Relaxed structures from a DFT study of Pb on Al's site in Ga3AlP4 (P-43m)

They can include metastable forms and reference structures, such as a clean host or a free molecule. Learned potentials proposed many of the starting structures, and made any amorphous part.

A periodic cell (Al5Ga18P24Pb, charge +1), relaxed in r2SCAN with forces of up to 0.13 eV/Å left:
48
Lattice="-5.4595 -5.4595 5.4595 -5.4595 5.4595 5.4595 -5.4595 0 -10.9189" pbc="T T T"
P -6.807 1.352 -6.83
Ga -8.143 -2.682 -5.476
Al -5.447 -0.001 -5.464
Ga -8.146 2.692 -5.431
P -6.808 -1.34 -4.086
P -9.553 1.361 -4.095
P -9.434 -3.976 -3.976
Ga -13.607 0.03 -2.765
Ga -2.779 -0.022 -2.778
Ga -10.933 -2.681 -2.684
Ga -5.461 -2.73 -2.735
Ga -8.186 0.007 -2.726
Ga -10.889 2.691 -2.687
Ga -5.46 2.729 -2.728
P -4.103 -1.365 -1.371
P -6.826 1.375 -1.373
P -9.547 4.093 -1.36
P -6.813 -4.078 -1.347
P -9.547 -1.339 -1.347
P -12.28 1.35 -1.34
Ga -8.19 -2.721 -0.001
Al -10.909 0.003 0.025
Al -5.471 0.002 -0.029
Ga -8.191 2.72 -0.001
P -9.567 -4.079 1.346
P -6.833 -1.338 1.344
P -4.101 1.348 1.338
P -12.276 -1.364 1.37
P -9.554 1.375 1.371
P -6.833 4.092 1.358
P -1.488 -1.486 1.488
Ga -5.448 -2.68 2.682
Ga -8.195 0.007 2.724
Ga -5.488 2.69 2.685
Ga -13.602 -0.021 2.775
Ga -2.773 0.028 2.763
P -6.948 -3.975 3.972
P -4.111 -1.366 4.108
P -9.574 -1.34 4.084
P -6.827 1.36 4.092
Ga -8.233 2.691 5.429
Ga -8.239 -2.682 5.474
Al -10.934 -0.001 5.462
Al -5.46 0.01 5.459
Pb -5.462 5.456 5.457
P -6.811 -1.366 6.809
P -9.573 1.352 6.828
P -9.43 -1.485 9.429

A periodic cell (Al5Ga18P24Pb, charge -1), relaxed in r2SCAN with forces of up to 0.14 eV/Å left:
48
Lattice="-5.4595 -5.4595 5.4595 -5.4595 5.4595 5.4595 -5.4595 0 -10.9189" pbc="T T T"
P -9.174 3.678 -7.2
P -6.764 1.314 -6.831
Al -5.421 -0.018 -5.474
Ga -8.17 -2.679 -5.421
Ga -8.109 2.657 -5.441
P -12.222 -1.339 -4.153
P -6.796 -1.32 -4.079
P -9.554 1.375 -4.092
P -9.437 -3.919 -3.898
Ga -13.578 0.002 -2.784
Ga -2.776 0.033 -2.759
Ga -10.931 -2.662 -2.674
Ga -5.462 -2.717 -2.724
Ga -8.198 0.016 -2.723
Ga -10.933 2.718 -2.705
P -4.086 -1.373 -1.38
P -6.82 1.375 -1.374
P -9.53 4.082 -1.363
P -6.815 -4.053 -1.317
P -9.567 -1.291 -1.318
P -12.306 1.372 -1.328
Al -5.457 -0.016 -0.058
Ga -8.207 -2.687 0.007
Al -10.93 0.038 0.038
Ga -8.179 2.729 0.006
P -9.584 -4.067 1.337
P -6.84 -1.307 1.34
P -4.1 1.317 1.294
P -12.293 -1.336 1.38
P -9.558 1.386 1.381
P -6.834 4.107 1.375
Ga -10.927 -2.702 2.732
Ga -5.5 -2.675 2.708
Ga -8.207 0.013 2.743
Ga -2.719 0.006 2.709
Ga -5.474 2.648 2.655
Ga -13.622 0.037 2.784
P -7.032 -3.901 3.969
P -4.082 -1.363 4.08
P -9.616 -1.296 4.105
P -6.831 1.368 4.095
Al -5.419 0.017 5.42
Ga -8.252 -2.654 5.474
Al -10.946 0.039 5.496
Ga -8.21 2.711 5.477
P -9.576 1.368 6.863
P -6.881 4.017 6.882
Pb -10.718 -0.025 10.701

A periodic cell (Al5Ga18P24Pb, atomic moments summing to 0.5 μB), relaxed in r2SCAN:
48
Lattice="-5.4595 -5.4595 5.4595 -5.4595 5.4595 5.4595 -5.4595 0 -10.9189" pbc="T T T"
P -9.383 3.919 -6.993
P -6.786 1.34 -6.849
Ga -8.133 -2.669 -5.469
Al -5.426 0.005 -5.484
Ga -8.125 2.684 -5.456
P -6.785 -1.318 -4.098
P -9.544 1.371 -4.104
P -12.42 3.935 -3.956
P -9.389 -3.924 -3.94
Ga -13.598 0.013 -2.764
Ga -2.766 0.002 -2.784
Ga -10.915 -2.669 -2.688
Ga -5.453 -2.717 -2.738
Ga -8.18 0.015 -2.741
Ga -10.899 2.687 -2.687
P -4.085 -1.362 -1.381
P -6.815 1.381 -1.388
P -9.533 4.091 -1.371
P -6.8 -4.067 -1.341
P -9.545 -1.311 -1.345
P -12.28 1.347 -1.332
Al -5.454 0.01 -0.053
Ga -8.18 -2.696 -0.009
Al -10.909 0.012 0.034
Ga -8.18 2.724 -0.007
P -9.56 -4.067 1.325
P -6.818 -1.311 1.328
P -4.086 1.343 1.313
P -12.276 -1.359 1.366
P -9.547 1.38 1.371
P -6.827 4.095 1.356
Ga -10.908 -2.717 2.721
Ga -5.451 -2.671 2.673
Ga -8.181 0.015 2.723
Ga -2.758 0.015 2.742
Ga -5.463 2.685 2.668
Ga -13.596 0.002 2.77
P -6.98 -3.924 3.93
P -4.103 -1.36 4.101
P -9.578 -1.317 4.081
P -6.817 1.371 4.087
Al -5.448 0.017 5.448
Ga -8.231 2.687 5.441
Ga -8.233 -2.668 5.456
Al -10.934 0.009 5.469
P -6.794 -1.358 6.794
P -9.573 1.344 6.835
Pb -10.9 0.008 10.899

A periodic cell (Al5Ga18P24Pb, charge -1), relaxed in r2SCAN:
48
Lattice="-5.4595 -5.4595 5.4595 -5.4595 5.4595 5.4595 -5.4595 0 -10.9189" pbc="T T T"
P -6.784 1.319 -6.848
Al -5.432 -0.006 -5.49
Ga -8.13 2.664 -5.462
Ga -8.156 -2.68 -5.435
P -6.785 -1.32 -4.092
P -9.552 1.363 -4.091
P -12.423 3.921 -3.953
P -9.377 -3.9 -3.88
Ga -13.607 -0.016 -2.752
Ga -2.781 0.014 -2.773
Ga -10.915 -2.675 -2.676
Ga -5.463 -2.724 -2.722
Ga -8.193 -0.001 -2.732
Ga -10.932 2.68 -2.682
P -4.087 -1.376 -1.372
P -6.823 1.369 -1.383
P -9.541 4.074 -1.366
P -6.808 -4.07 -1.315
P -9.567 -1.299 -1.321
P -12.302 1.343 -1.312
Al -5.455 0.001 -0.055
Ga -8.196 -2.691 0
Ga -8.187 2.716 0.003
Al -10.931 0.016 0.053
P -9.581 -4.075 1.317
P -6.826 -1.304 1.328
P -4.09 1.327 1.308
P -12.295 -1.366 1.378
P -9.558 1.373 1.385
P -6.839 4.087 1.373
Ga -10.92 -2.722 2.726
Ga -5.485 -2.676 2.689
Ga -8.196 0 2.738
Ga -2.752 -0.015 2.735
Ga -5.459 2.661 2.67
Ga -13.611 0.01 2.783
P -7.053 -3.877 3.901
P -3.878 3.833 3.878
P -4.111 -1.367 4.108
P -9.613 -1.307 4.099
P -6.83 1.362 4.094
Ga -8.251 -2.665 5.455
Al -10.951 0.016 5.498
Al -5.452 0.009 5.452
Ga -8.234 2.677 5.474
P -6.794 -1.362 6.795
P -9.589 1.337 6.863
Pb -10.875 0.018 10.852

A periodic cell (Al11Ga36P48Pb, charge +1), relaxed in r2SCAN:
96
Lattice="5.4595 10.9189 5.4595 5.4595 5.4595 -10.9189 -5.4595 10.9189 -5.4595" pbc="T T T"
Ga 0.023 13.613 -13.607
P 1.366 15.018 -12.277
Ga 2.685 8.236 -10.9
Al 0.003 10.923 -10.918
Ga 2.734 13.647 -10.912
Al 0 16.377 -10.908
Ga 2.728 19.109 -10.91
P 4.095 9.561 -9.555
P 1.364 12.285 -9.558
P -1.368 15.014 -9.55
P 4.093 15.018 -9.554
P 1.362 17.745 -9.555
P 4.091 20.48 -9.553
Ga 0.004 8.193 -8.187
Ga -2.685 10.943 -8.231
Ga 2.729 10.927 -8.186
Ga 5.451 13.645 -8.192
Ga 0.007 13.652 -8.192
Ga 2.729 16.381 -8.19
Ga 5.45 19.108 -8.191
Ga 2.725 21.835 -8.187
Ga 2.689 5.483 -8.145
Ga 5.441 8.238 -8.139
P 4.098 6.826 -6.815
P 1.369 9.555 -6.828
P 6.832 9.58 -6.802
P -1.355 12.285 -6.822
P 4.096 12.285 -6.82
P 1.368 15.012 -6.83
P 6.816 15.017 -6.828
P 4.097 17.742 -6.827
P 1.363 20.474 -6.825
P 6.806 20.493 -6.84
P 4.086 23.194 -6.811
Ga 2.732 2.733 -5.455
Al 0.002 5.464 -5.456
Ga 2.727 8.192 -5.453
Al 0.011 10.918 -5.46
Ga 2.729 13.649 -5.46
Ga 8.146 13.61 -5.481
Ga -2.68 13.698 -5.478
Al 0.014 16.381 -5.474
Al 5.452 16.378 -5.46
Ga 2.734 19.11 -5.469
Ga -2.689 8.154 -5.437
Al 5.445 10.921 -5.446
P 1.362 6.826 -4.096
P -1.357 9.558 -4.094
P 4.089 9.553 -4.091
P 1.364 12.286 -4.098
P 6.806 12.277 -4.084
P -1.342 15.039 -4.087
P 4.094 15.014 -4.097
P 1.376 17.737 -4.113
P 6.819 17.744 -4.099
P 4.112 20.467 -4.111
P -3.975 12.407 -3.975
P 9.442 14.908 -3.985
Ga 0.019 2.777 -2.776
Ga -0.022 19.069 -2.773
Ga -2.725 5.466 -2.725
Ga 2.733 5.468 -2.73
Ga 0.007 8.188 -2.724
Ga 5.459 8.189 -2.73
Ga -2.685 10.901 -2.685
Ga 2.728 10.921 -2.731
Ga 0.009 13.649 -2.731
Ga 5.45 13.65 -2.725
Ga 2.731 16.376 -2.734
P 1.475 20.368 -1.478
P 1.365 4.102 -1.365
P -1.362 6.829 -1.362
P 4.099 6.825 -1.364
P 1.366 9.559 -1.366
P 4.093 12.283 -1.363
P 1.366 15.021 -1.369
P -1.362 17.742 -1.362
P 4.108 17.735 -1.374
P -1.348 12.297 -1.348
P 6.809 15.008 -1.348
Pb 0.001 0.019 0
Al 0.001 5.466 0.001
Ga 2.728 8.186 -0.008
Al 0 10.911 0
Al 5.459 10.918 -0.008
Ga 2.728 13.649 -0.009
Al 0 16.371 0
P 1.347 12.295 1.347
P 4.08 15.035 1.345
P 1.363 6.831 1.362
P 4.092 9.558 1.357
P 6.82 12.285 1.359
P 1.363 17.742 1.362
Ga 2.726 5.467 2.726
Ga 2.685 10.9 2.686
P 3.975 12.404 3.973

A periodic cell (Al11Ga36P48Pb, charge -1), relaxed in r2SCAN with forces of up to 0.10 eV/Å left:
96
Lattice="5.4595 10.9189 5.4595 5.4595 5.4595 -10.9189 -5.4595 10.9189 -5.4595" pbc="T T T"
P 1.481 17.952 -14.869
P 1.36 15.032 -12.304
P 4.096 23.235 -12.279
Ga 2.727 8.212 -10.933
Ga 2.725 13.664 -10.934
Al -0.002 16.392 -10.932
Ga 2.737 19.128 -10.921
P 4.088 9.576 -9.558
P 1.367 12.29 -9.579
P -1.368 15.027 -9.568
P 4.099 15.02 -9.568
P 1.367 17.755 -9.566
P 4.104 20.491 -9.558
Ga -2.647 10.936 -8.288
Ga 2.723 10.931 -8.197
Ga -0.002 13.643 -8.217
Ga 5.463 13.658 -8.189
Ga 2.741 16.388 -8.203
Ga 5.471 19.115 -8.202
Ga 2.731 21.842 -8.184
Ga 5.419 24.551 -8.154
Ga 2.66 5.481 -8.133
Ga 5.456 8.26 -8.146
P 1.377 14.994 -6.872
P 6.844 20.49 -6.864
P 4.087 6.847 -6.825
P 1.355 9.566 -6.836
P 6.825 9.609 -6.785
P -1.373 12.307 -6.834
P 4.097 12.286 -6.828
P 6.83 15.02 -6.827
P 4.109 17.75 -6.838
P 1.37 20.471 -6.827
P 4.096 23.175 -6.792
Ga 2.715 8.195 -5.464
Al -0.011 10.932 -5.475
Ga 2.734 13.652 -5.469
Al 0.032 16.356 -5.514
Al 5.468 16.384 -5.463
Ga 2.753 19.114 -5.46
Al 5.506 21.826 -5.503
Ga 2.73 24.563 -5.466
Al 0.011 5.44 -5.446
Al 5.435 10.924 -5.433
Ga 8.137 13.621 -5.424
Ga -2.701 13.71 -5.443
P 1.385 17.689 -4.175
P 4.173 20.481 -4.164
P 1.353 6.837 -4.098
P -1.384 9.577 -4.109
P 4.072 9.55 -4.091
P 1.36 12.294 -4.104
P 6.782 12.26 -4.074
P 4.101 15.013 -4.106
P -1.327 15.065 -4.098
P 6.823 17.762 -4.106
P 9.33 14.886 -3.897
Ga 0.014 19.039 -2.823
Ga 2.725 5.472 -2.738
Ga -0.014 8.206 -2.742
Ga 5.46 8.193 -2.732
Ga 2.725 10.93 -2.729
Ga -2.715 10.969 -2.716
Ga 0.006 13.668 -2.732
Ga 5.462 13.66 -2.717
Ga 2.746 16.388 -2.744
Ga 5.46 19.106 -2.748
P 1.749 20.127 -1.792
P 1.364 4.111 -1.374
P -1.367 6.837 -1.375
P 4.099 6.825 -1.372
P 1.36 9.558 -1.373
P 4.095 12.289 -1.362
P 1.375 15.033 -1.37
P 4.165 17.693 -1.378
P -1.336 12.3 -1.346
P 6.8 15.01 -1.322
Al -0.002 5.47 -0.007
Ga 2.733 8.195 -0.005
Al 0.01 10.925 -0.002
Al 5.47 10.922 -0.002
Ga 2.732 13.657 -0.001
Al 0.007 16.403 -0.006
Ga 2.8 19.055 -0.037
Pb 0.172 21.622 -0.043
P 1.36 12.288 1.345
P 1.364 6.832 1.359
P 4.097 9.56 1.356
P 6.823 12.3 1.358
P 4.087 15.039 1.352
P 1.358 17.785 1.354
Ga 2.738 5.48 2.739
Ga 2.729 10.94 2.72
Ga 5.444 13.674 2.714
Ga 2.728 16.397 2.706
P 4.024 12.379 4.021

A periodic cell (Al11Ga36P48Pb, atomic moments summing to 0.5 μB), relaxed in r2SCAN:
96
Lattice="5.4595 10.9189 5.4595 5.4595 5.4595 -10.9189 -5.4595 10.9189 -5.4595" pbc="T T T"
P 1.518 17.918 -14.858
P 1.361 15.014 -12.287
Ga 2.69 8.228 -10.917
Ga 2.727 13.646 -10.919
Al -0.004 16.372 -10.917
Ga 2.728 19.107 -10.91
P 4.092 9.556 -9.552
P 1.361 12.279 -9.564
P -1.369 15.011 -9.554
P 4.095 15.011 -9.559
P 1.359 17.739 -9.556
P 4.092 20.478 -9.552
Ga -2.673 10.919 -8.246
Ga 2.727 10.921 -8.19
Ga 0.003 13.641 -8.197
Ga 5.454 13.643 -8.187
Ga 2.732 16.375 -8.193
Ga 5.456 19.104 -8.192
Ga 2.724 21.834 -8.182
Ga 2.675 5.461 -8.131
Ga 5.457 8.238 -8.136
Ga 5.45 24.524 -8.144
P 4.094 6.824 -6.819
P 1.365 9.552 -6.827
P 6.829 9.589 -6.789
P -1.363 12.284 -6.826
P 4.093 12.277 -6.819
P 1.368 15.003 -6.84
P 6.822 15.01 -6.827
P 4.101 17.735 -6.827
P 1.361 20.469 -6.822
P 6.806 20.495 -6.842
P 4.081 23.178 -6.792
Ga 2.723 8.182 -5.455
Al -0.001 10.913 -5.463
Ga 2.729 13.645 -5.461
Ga 8.135 13.6 -5.454
Ga -2.681 13.697 -5.459
Al 0.023 16.372 -5.481
Al 5.461 16.372 -5.457
Ga 2.742 19.108 -5.468
Al 5.467 21.833 -5.468
Al 5.437 10.913 -5.436
P 1.356 6.819 -4.097
P 4.079 9.545 -4.089
P -1.368 9.554 -4.097
P 1.361 12.28 -4.101
P 6.784 12.259 -4.075
P -1.33 15.048 -4.09
P 4.096 15.008 -4.098
P 1.385 17.718 -4.135
P 6.825 17.742 -4.096
P 4.134 20.464 -4.129
P 9.369 14.853 -3.921
Ga 0 2.768 -2.77
Ga 0.005 19.057 -2.785
Ga -2.731 5.463 -2.73
Ga 2.729 5.462 -2.731
Ga 0 8.186 -2.731
Ga 5.458 8.186 -2.73
Ga -2.695 10.92 -2.694
Ga 2.724 10.916 -2.727
Ga 0.007 13.648 -2.73
Ga 5.453 13.649 -2.716
Ga 2.736 16.373 -2.735
Ga 5.462 19.105 -2.733
P 1.542 20.308 -1.554
P 1.366 4.096 -1.367
P -1.363 6.824 -1.363
P 4.101 6.818 -1.366
P 1.36 9.552 -1.364
P 4.091 12.277 -1.36
P 1.366 15.018 -1.366
P 4.127 17.718 -1.378
P -1.362 17.751 -1.361
P -1.344 12.291 -1.344
P 6.792 15.005 -1.325
Al -0.001 5.455 0
Ga 2.731 8.183 -0.005
Al -0.002 10.913 -0.001
Al 5.459 10.913 0.002
Ga 2.728 13.645 -0.003
Ga 8.184 13.644 0.003
Al 0 16.378 0.001
Al 5.452 16.374 0.008
Ga 2.775 19.064 -0.007
Pb 0.011 21.809 0.007
P 1.341 12.285 1.34
P 4.077 15.037 1.346
P 1.36 6.825 1.362
P 4.092 9.55 1.362
P 6.821 12.281 1.365
P 1.361 17.752 1.361
Ga 2.732 5.467 2.732
Ga 2.694 10.915 2.695
P 3.948 12.435 3.948

A periodic cell (Al11Ga36P48Pb, charge -1), relaxed in r2SCAN:
96
Lattice="5.4595 10.9189 5.4595 5.4595 5.4595 -10.9189 -5.4595 10.9189 -5.4595" pbc="T T T"
P 1.509 17.976 -14.862
Ga 2.744 16.428 -13.632
P 1.349 15.029 -12.312
Ga 2.717 13.663 -10.938
Al -0.01 16.383 -10.932
Ga 2.733 19.116 -10.917
P 4.087 9.569 -9.562
P 1.366 12.286 -9.579
P -1.372 15.017 -9.566
P 4.094 15.01 -9.565
P 1.36 17.746 -9.565
P 4.1 20.48 -9.554
Ga 2.723 10.926 -8.199
Ga -0.002 13.638 -8.214
Ga 5.457 13.644 -8.192
Ga 2.736 16.38 -8.203
Ga 5.466 19.105 -8.196
Ga 2.726 21.831 -8.183
Ga 5.458 8.259 -8.147
Ga 5.41 24.53 -8.146
P 1.375 14.991 -6.866
P 6.839 20.475 -6.851
P 4.085 6.837 -6.831
P 1.357 9.559 -6.833
P 6.823 9.601 -6.779
P -1.373 12.299 -6.836
P 4.091 12.277 -6.824
P 6.822 15.006 -6.829
P 4.104 17.739 -6.835
P 1.362 20.462 -6.825
P 4.089 23.156 -6.78
Ga 2.709 8.18 -5.463
Al -0.014 10.924 -5.475
Ga 2.729 13.644 -5.466
Ga -2.693 13.715 -5.454
Al 0.032 16.357 -5.507
Al 5.463 16.37 -5.463
Ga 2.747 19.106 -5.462
Ga 8.192 19.108 -5.471
Al 5.499 21.812 -5.487
Al 5.419 10.902 -5.43
Ga 8.11 13.587 -5.436
P 1.387 17.688 -4.162
P 4.162 20.466 -4.152
P 1.341 6.829 -4.097
P 4.059 9.535 -4.088
P -1.394 9.574 -4.112
P 6.764 12.233 -4.073
P 1.356 12.284 -4.104
P 4.098 15.005 -4.101
P -1.32 15.061 -4.098
P 6.815 17.748 -4.105
P 9.236 14.798 -3.835
Ga 0.02 19.04 -2.814
Ga 2.805 21.847 -2.825
Ga 2.722 5.468 -2.741
Ga -0.021 8.203 -2.745
Ga 5.454 8.184 -2.732
Ga 2.719 10.921 -2.726
Ga 5.459 13.647 -2.717
Ga 0.004 13.657 -2.732
Ga -2.723 16.386 -2.723
Ga 2.74 16.373 -2.738
Ga 8.095 16.388 -2.657
Ga 5.456 19.101 -2.739
P 1.651 20.225 -1.713
P 1.363 4.11 -1.375
P -1.373 6.835 -1.375
P 4.095 6.817 -1.371
P 1.354 9.551 -1.372
P 4.09 12.279 -1.36
P 1.368 15.021 -1.365
P 4.147 17.694 -1.374
P -1.364 17.763 -1.365
P -1.334 12.293 -1.338
P 6.774 15.004 -1.304
Al -0.006 5.466 -0.01
Ga 2.73 8.188 -0.007
Al 0.011 10.916 0.007
Al 5.462 10.911 0
Ga 2.729 13.648 0.001
Ga 8.182 13.638 -0.005
Al 0.001 16.392 -0.004
Al 5.441 16.351 0.033
Ga 2.779 19.067 -0.049
Pb 0.126 21.604 0.092
P 1.351 17.781 1.35
P 1.364 6.824 1.358
P 4.094 9.547 1.358
P 1.363 12.28 1.355
P 6.819 12.288 1.357
P 4.074 15.017 1.376
Ga 2.731 10.922 2.727
Ga 5.45 13.652 2.73
Ga 2.717 16.393 2.713
P 4.053 12.332 4.047

A periodic cell (Al5Ga18P24Pb, charge +1), relaxed in HSE06:
48
Lattice="-5.4595 -5.4595 5.4595 -5.4595 5.4595 5.4595 -5.4595 0 -10.9189" pbc="T T T"
P -6.809 1.353 -6.83
Ga -8.146 -2.685 -5.474
Al -5.449 0.001 -5.462
Ga -8.149 2.694 -5.433
P -6.808 -1.342 -4.089
P -9.554 1.361 -4.095
P -9.447 -3.989 -3.988
Ga -13.611 0.025 -2.764
Ga -2.775 -0.021 -2.775
Ga -10.932 -2.683 -2.688
Ga -8.185 0.006 -2.727
Ga -10.892 2.693 -2.69
Ga -5.461 2.73 -2.728
P -6.813 -4.08 -1.35
P -4.103 -1.362 -1.369
P -6.825 1.373 -1.37
P -9.551 4.094 -1.358
P -9.549 -1.34 -1.348
P -12.282 1.351 -1.344
Ga -8.19 -2.722 -0.002
Al -10.912 0.004 0.021
Al -5.47 0.004 -0.022
Pb 0 0 -0.002
Ga -8.19 2.721 -0.002
P -9.566 -4.08 1.348
P -6.832 -1.34 1.346
P -4.098 1.351 1.342
P -12.277 -1.363 1.367
P -9.556 1.373 1.368
P -6.83 4.094 1.356
P -1.473 -1.472 1.472
Ga -5.449 -2.683 2.685
Ga -8.196 0.006 2.724
Ga -10.919 2.73 2.725
Ga -5.488 2.693 2.687
Ga -13.606 -0.021 2.773
Ga -2.769 0.024 2.761
P -6.933 -3.989 3.985
P -3.986 3.987 3.985
P -4.11 -1.365 4.108
P -9.573 -1.342 4.087
P -6.826 1.361 4.093
Ga -8.231 2.695 5.431
Ga -8.235 -2.685 5.471
Al -10.932 0.002 5.461
Al -5.461 0.01 5.459
P -6.811 -1.365 6.809
P -9.571 1.354 6.828

A periodic cell (Al5Ga18P24Pb, charge -1), relaxed in HSE06:
48
Lattice="-5.4595 -5.4595 5.4595 -5.4595 5.4595 5.4595 -5.4595 0 -10.9189" pbc="T T T"
P -9.544 -1.357 -6.831
P -6.768 1.304 -6.833
Al -10.882 0.021 -5.494
Al -5.418 -0.019 -5.482
Ga -8.175 -2.686 -5.424
Ga -8.109 2.654 -5.447
P -6.798 -1.319 -4.094
P -9.555 1.377 -4.089
P -12.328 4.032 -4.044
P -9.442 -3.92 -3.897
Ga -13.581 0.002 -2.777
Ga -10.939 -2.663 -2.674
Ga -5.47 -2.711 -2.723
Ga -8.198 0.012 -2.727
Ga -2.775 0.041 -2.75
Ga -10.941 2.717 -2.705
P -4.08 -1.38 -1.378
P -6.819 1.377 -1.384
P -9.528 4.072 -1.364
P -6.819 -4.052 -1.315
P -9.575 -1.29 -1.32
P -12.297 1.362 -1.318
Al -5.457 -0.015 -0.067
Ga -8.208 -2.68 0.006
Ga -8.17 2.73 0.008
Al -10.925 0.036 0.052
P -9.581 -4.071 1.328
P -6.826 -1.307 1.336
P -4.107 1.312 1.292
P -12.294 -1.342 1.381
P -9.557 1.396 1.387
P -6.838 4.116 1.382
Ga -10.918 -2.702 2.729
Ga -5.493 -2.676 2.71
Ga -8.199 0.013 2.738
Ga -2.725 0.003 2.705
Ga -5.476 2.649 2.654
Ga -13.624 0.035 2.783
P -3.72 3.68 3.719
P -7.024 -3.896 3.976
P -9.612 -1.292 4.104
P -6.834 1.37 4.1
Ga -8.255 -2.653 5.477
Al -10.952 0.035 5.493
Ga -8.208 2.712 5.491
P -6.766 -1.333 6.766
P -9.583 1.355 6.86
Pb -10.707 -0.026 10.693

A periodic cell (Al5Ga18P24Pb, net moment 1 μB), relaxed in HSE06:
48
Lattice="-5.4595 -5.4595 5.4595 -5.4595 5.4595 5.4595 -5.4595 0 -10.9189" pbc="T T T"
P -6.795 1.337 -6.847
Ga -8.149 -2.679 -5.455
Al -5.439 0.003 -5.48
Ga -8.137 2.68 -5.458
P -6.793 -1.327 -4.094
P -9.553 1.368 -4.097
P -9.396 -3.933 -3.931
Ga -13.611 0.003 -2.757
Ga -2.775 0.002 -2.78
Ga -10.915 -2.677 -2.689
Ga -5.462 -2.725 -2.729
Ga -8.189 0.006 -2.735
Ga -10.918 2.684 -2.685
P -4.093 -1.366 -1.375
P -6.825 1.375 -1.381
P -9.546 4.084 -1.365
P -6.81 -4.073 -1.332
P -9.557 -1.317 -1.337
P -12.291 1.343 -1.326
Ga -8.192 -2.702 -0.002
Al -10.921 0.009 0.039
Al -5.461 0.006 -0.043
Ga -8.19 2.718 -0.001
P -9.573 -4.073 1.329
P -6.827 -1.317 1.333
P -4.091 1.341 1.32
P -12.288 -1.365 1.372
P -9.557 1.376 1.378
P -6.836 4.087 1.363
Ga -10.92 -2.724 2.726
Ga -5.469 -2.676 2.683
Ga -8.193 0.007 2.732
Ga -5.464 2.682 2.677
Ga -13.608 0 2.778
Ga -2.768 0.003 2.75
P -6.988 -3.931 3.93
P -3.936 3.92 3.935
P -4.116 -1.363 4.111
P -9.591 -1.325 4.091
P -6.827 1.369 4.093
Ga -8.235 -2.678 5.452
Al -10.943 0.006 5.478
Al -5.46 0.011 5.456
Ga -8.242 2.682 5.455
P -6.804 -1.362 6.8
P -9.585 1.339 6.844
P -6.977 3.93 6.971
Pb -10.913 0.001 10.91

A periodic cell (Al5Ga18P24Pb, charge +1), relaxed in DD-RSH-CAM with forces of up to 0.11 eV/Å left:
48
Lattice="-5.4595 -5.4595 5.4595 -5.4595 5.4595 5.4595 -5.4595 0 -10.9189" pbc="T T T"
P -6.805 1.348 -6.83
Ga -8.147 -2.685 -5.473
Al -5.448 0.002 -5.464
Ga -8.147 2.693 -5.435
P -6.802 -1.339 -4.094
P -9.56 1.361 -4.101
P -9.452 -3.994 -3.993
Ga -13.611 0.023 -2.76
Ga -2.773 -0.02 -2.775
Ga -10.931 -2.683 -2.688
Ga -5.46 -2.729 -2.733
Ga -8.187 0.006 -2.73
Ga -10.895 2.693 -2.689
Ga -5.46 2.731 -2.728
P -4.104 -1.358 -1.366
P -6.823 1.37 -1.371
P -9.554 4.096 -1.356
P -6.812 -4.084 -1.346
P -9.553 -1.335 -1.345
P -12.28 1.346 -1.337
Ga -8.191 -2.72 -0.002
Al -10.911 0.004 0.025
Al -5.471 0.004 -0.025
Ga -8.19 2.72 -0.002
P -9.569 -4.084 1.345
P -6.829 -1.335 1.342
P -4.101 1.347 1.335
P -12.276 -1.36 1.365
P -9.557 1.37 1.368
P -6.826 4.096 1.354
P -1.469 -1.469 1.466
Ga -5.449 -2.682 2.685
Ga -8.194 0.007 2.728
Ga -5.486 2.692 2.686
Ga -13.608 -0.021 2.773
Ga -2.77 0.023 2.758
P -6.927 -3.994 3.99
P -3.992 3.989 3.991
P -4.113 -1.363 4.111
P -9.577 -1.338 4.093
P -6.821 1.361 4.1
Ga -8.234 2.694 5.432
Ga -8.233 -2.685 5.471
Al -10.933 0.003 5.463
Al -5.461 0.008 5.459
Pb -5.459 5.459 5.457
P -6.808 -1.362 6.806
P -9.575 1.349 6.829

A periodic cell (Al5Ga18P24Pb, charge -1), relaxed in DD-RSH-CAM:
48
Lattice="-5.4595 -5.4595 5.4595 -5.4595 5.4595 5.4595 -5.4595 0 -10.9189" pbc="T T T"
P -9.543 -1.356 -6.833
P -6.763 1.295 -6.83
Al -10.878 0.023 -5.498
Al -5.416 -0.023 -5.479
Ga -8.178 -2.687 -5.423
Ga -8.103 2.649 -5.444
P -6.798 -1.317 -4.097
P -9.559 1.377 -4.092
P -12.319 4.039 -4.053
P -9.447 -3.921 -3.891
Ga -13.577 0.001 -2.779
Ga -10.945 -2.66 -2.669
Ga -5.471 -2.71 -2.724
Ga -8.199 0.013 -2.729
Ga -2.778 0.04 -2.75
Ga -10.942 2.716 -2.704
P -4.082 -1.381 -1.375
P -6.817 1.374 -1.383
P -9.53 4.072 -1.361
P -6.817 -4.053 -1.311
P -9.578 -1.284 -1.318
P -12.298 1.359 -1.314
Al -5.46 -0.019 -0.07
Ga -8.209 -2.677 0.006
Ga -8.167 2.729 0.009
Al -10.924 0.038 0.053
P -9.583 -4.074 1.325
P -6.824 -1.306 1.336
P -4.112 1.305 1.287
P -12.292 -1.337 1.379
P -9.558 1.394 1.385
P -6.835 4.121 1.381
Ga -5.479 2.645 2.65
Ga -10.917 -2.702 2.728
Ga -5.494 -2.678 2.712
Ga -8.199 0.013 2.738
Ga -2.723 0.004 2.702
Ga -13.623 0.033 2.787
P -3.721 3.676 3.72
P -7.03 -3.895 3.982
P -9.616 -1.287 4.107
P -6.831 1.368 4.104
Ga -8.261 -2.649 5.483
Al -10.953 0.037 5.494
Ga -8.208 2.711 5.492
P -6.76 -1.329 6.759
P -9.585 1.352 6.861
Pb -10.697 -0.017 10.682
